- TiSi (space group Pnma, #62), random vacancies on the Si sublattice, 3.1 per 100 lattice sites, i.e. 6% of the Si sublattice, ferromagnetic initialization: LDA on PBEsol geometries (remark: relaxed without spin) mean size of an atom's magnetic moment 0.00 μB, largest size of an atom's magnetic moment 0.00 μB
- Ru2Al3 (space group I4/mmm, #139), chemical (antisite) disorder, Bragg–Williams order parameter 0.50, with 1 for perfect order and 0 for complete disorder, initialized ferromagnetically: LDA on PBEsol geometries (remark: a cell changed shape, which a film might not allow; relaxed without spin) mean size of an atom's magnetic moment 0.00 μB, largest size of an atom's magnetic moment 0.00 μB
- RuAl (space group Pm-3m, #221), chemical (antisite) disorder, Bragg–Williams order parameter 0.00, with 1 for perfect order and 0 for complete disorder, initialized ferromagnetically: r2SCAN on PBEsol geometries (remark: a cell changed shape, which a film might not allow; it may no longer have this structure; this functional tends to overestimate metals' moments; relaxed without spin) mean size of an atom's magnetic moment 0.01 μB, largest size of an atom's magnetic moment 0.61 μB